First-principles data

Q: What does r²SCAN+rVV10 give for CoCp(CO)2 adsorbed on amorphous InGaZnO4 with 6.9 OH per nm² (coverage 0.86 per nm², intact) (remark: one small patch, and a learned potential made the glass; the surface is metastable, as it has a lower form)?
A: The deformation energy of the surface is 0.14 eV, the deformation energy of the adsorbate is 0.02 eV, the interaction energy of the deformed adsorbate and surface is -1.07 eV and the nonlocal dispersion term of the adsorption energy is -0.42 eV.

Q: What does r²SCAN+rVV10 give for Hf(OiPr)4 adsorbed on α-cristobalite SiO2(101) with 4.9 single silanols per nm² (coverage 0.61 per nm², intact) (remark: at best metastable, as a reacted form is lower in r2SCAN+rVV10)?
A: The deformation energy of the surface is 0.24 eV, the deformation energy of the adsorbate is 0.46 eV, the interaction energy of the deformed adsorbate and surface is -2.37 eV and the nonlocal dispersion term of the adsorption energy is -0.78 eV.

Task: estimate the r²SCAN+rVV10 result for aniline adsorbed on bare θ-TaN(0001), ending in Ta (coverage 1.12 per nm², intact) (remark: the surface is metastable, as it has a lower form).
Answer: deformation energy of the surface 0.23 eV, deformation energy of the adsorbate 5.90 eV, interaction energy of the deformed adsorbate and surface -10.80 eV and nonlocal dispersion term of the adsorption energy -0.82 eV

Task: estimate the r²SCAN+rVV10 result for H2O/H(1 ML, fcc)/Ru(0001) (coverage 0.99 per nm², intact).
Answer: deformation energy of the surface 0.01 eV, deformation energy of the adsorbate 0.00 eV, interaction energy of the deformed adsorbate and surface -0.19 eV, nonlocal dispersion term of the adsorption energy -0.10 eV, zero-point energy change on adsorption 0.03 eV and highest harmonic wavenumber of the adsorbate 3876 cm-1

Task: estimate the r²SCAN+rVV10 result for atomic F adsorbed on bare Cu(110) (coverage 0.93 per nm²).
Answer: deformation energy of the surface 0.08 eV, interaction energy of the deformed adsorbate and surface -4.45 eV, nonlocal dispersion term of the adsorption energy -0.06 eV, zero-point energy change on adsorption 0.05 eV and highest harmonic wavenumber of the adsorbate 440 cm-1

Task: estimate the r²SCAN+rVV10 result for SiF4 adsorbate on monoclinic HfO2(001) bearing 7.6 bridging F per nm² from fluorination (coverage 0.95 per nm², intact) (remark: one of several forms of this termination; the surface is metastable, as it has a lower form; at best metastable, as a reacted form is lower in r2SCAN+rVV10).
Answer: deformation energy of the surface 1.35 eV, deformation energy of the adsorbate 3.27 eV, interaction energy of the deformed adsorbate and surface -5.81 eV, nonlocal dispersion term of the adsorption energy -0.35 eV, zero-point energy change on adsorption 0.02 eV and highest harmonic wavenumber of the adsorbate 1023 cm-1

Task: estimate the r²SCAN+rVV10 result for the HfCl4/NiSi(010) adsorption system, bare substrate, Pnma axes with b < a and b < c (coverage 0.89 per nm², intact) (remark: the thin slab distorts; the surface is metastable, as it has a lower form).
Answer: deformation energy of the surface 0.47 eV, deformation energy of the adsorbate 3.04 eV, interaction energy of the deformed adsorbate and surface -5.58 eV, nonlocal dispersion term of the adsorption energy -0.64 eV, zero-point energy change on adsorption 0.03 eV and highest harmonic wavenumber of the adsorbate 367 cm-1

Q: What does r²SCAN+rVV10 give for HCl on F-passivated α-Al2O3(0001) with 5.1 terminal and 5.1 bridging F per nm² (coverage 0.73 per nm², intact)?
A: The deformation energy of the surface is 0.59 eV, the deformation energy of the adsorbate is 0.03 eV, the interaction energy of the deformed adsorbate and surface is -1.07 eV, the nonlocal dispersion term of the adsorption energy is -0.16 eV, the zero-point energy change on adsorption is 0.07 eV and the highest harmonic wavenumber of the adsorbate is 2427 cm-1.

Q: What does r²SCAN+rVV10 give for HfF4 on clean β-Mo2N(001) (coverage 0.69 per nm², intact) (remark: the surface is metastable, as it has a lower form)?
A: The deformation energy of the surface is 0.37 eV, the deformation energy of the adsorbate is 3.00 eV, the interaction energy of the deformed adsorbate and surface is -6.42 eV, the nonlocal dispersion term of the adsorption energy is -0.53 eV, the zero-point energy change on adsorption is 0.04 eV and the highest harmonic wavenumber of the adsorbate is 502 cm-1.

Q: What does r²SCAN+rVV10 give for W(CO)6 on 1L h-BN, free-standing (coverage 0.74 per nm², intact)?
A: The deformation energy of the surface is 0.00 eV, the deformation energy of the adsorbate is 0.01 eV, the interaction energy of the deformed adsorbate and surface is -0.40 eV and the nonlocal dispersion term of the adsorption energy is -0.29 eV.

Q: What does r²SCAN+rVV10 give for 1,3-dimethylimidazol-2-ylidene adsorbed on amorphous Si3N4 with 4.3 NH2 and 4.3 NH per nm² (coverage 0.86 per nm², intact) (remark: one small patch, and a learned potential made the glass; the surface is metastable, as it has a lower form)?
A: The deformation energy of the surface is 0.16 eV, the deformation energy of the adsorbate is 0.02 eV, the interaction energy of the deformed adsorbate and surface is -1.08 eV and the nonlocal dispersion term of the adsorption energy is -0.42 eV.

Q: What does r²SCAN+rVV10 give for HfCl4 adsorbed on bare diamond(100), with symmetric dimers (2×1) (coverage 0.99 per nm², intact) (remark: a lower magnetic state wasn't used)?
A: The deformation energy of the surface is 0.95 eV, the deformation energy of the adsorbate is 1.56 eV, the interaction energy of the deformed adsorbate and surface is -4.12 eV, the nonlocal dispersion term of the adsorption energy is -0.61 eV, the zero-point energy change on adsorption is 0.03 eV and the highest harmonic wavenumber of the adsorbate is 379 cm-1.